Task: estimate the r2SCAN result for Na<sub>3</sub>Sc<sub>3</sub>TiS<sub>8</sub> (R-3m).
Answer: electron density-of-states effective mass 2.5 m0, effective density of states for electrons at T = 300 K 1e+20 per cm³, energy separation between the two lowest conduction bands 0.02 eV, valence-band hole effective mass 0.67 m0, hole density-of-states effective mass 1.8 m0 and 300 K effective density of valence-band states N<sub>V</sub> 6.3e+19 per cm³